[DFT-LDA] TaVO₅ (space group #62), Cr(V) center, 1-in-4 replacement: net spin moment of the cell = 1 μB, largest spin moment on one atom = 0.715 μB
[LDA+U] Cd₂SnSe₄ (space group #82), Cr(Sn) center, 1-in-5 replacement: net spin moment of the cell = 2 μB, largest spin moment on one atom = 2.784 μB